crystal  symmetry  case  functional  result
MgCd2HgTe4  P-42m, No. 111  at 3 GPa  HISS  calculated minimum vertical band gap 1.990 eV
CsSrGaCl6  P312  -  MS-B86bl  mean atomic volume 38.3 A^3/atom
NiCu2  I4/mmm  -  HSE06  formation energy from the elements 0.10 eV/atom
CaNi4O8  R-3m  -  SevenNet-l3i5 (machine-learned potential)  lowest optical phonon frequency at Γ (imaginary shown as negative) 117.8 1/cm
ZnCrF6  R-3, No. 148  +1.2% uniaxial strain along [0001]  r²SCAN  mean atomic volume 11.9 A^3/atom
Mg2NBr  R3m, No. 160  -  evGW0@PBEsol  calculated minimum vertical band gap 3.164 eV
MnCoPtAl  F-43m, No. 216  -  r²SCAN  average DOS within approximately ±0.2 eV of the Fermi level 0.215 states/eV per atom; average Fermi velocity 7.761 10⁵ m/s; spin polarization P close to the Fermi level 70.44 %; largest on-site spin moment 3.646 Bohr magnetons
TiTaNb2  Pmmm, No. 47  on the lattice of TiTaW2  PBEsol  electrical resistivity at 300 K 24.0 μΩ-cm
ReO3-type calcium hexafluorozirconate  -  -  r²SCAN  formation energy from the elements -4.11 eV/atom
TaNi  P4/mmm, No. 123  -  PBEsol  average DOS within approximately ±0.2 eV of the Fermi level 0.937 states/eV per atom; average Fermi velocity 4.530 10⁵ m/s; shear modulus (VRH average) 58.39 GPa; Young's modulus E in the Hill approximation 161.2 GPa; stiffness matrix element C11 331.3 GPa; stiffness matrix element C12 159.7 GPa
KTlAgTaSe4  I222  on the lattice of KTlInTaSe4  HSE06  calculated minimum vertical band gap 2.113 eV
Y3InN  Pm-3m, No. 221  on the lattice of Sc3InN  PBEsol+SOC  calculated E_gap 0.00 eV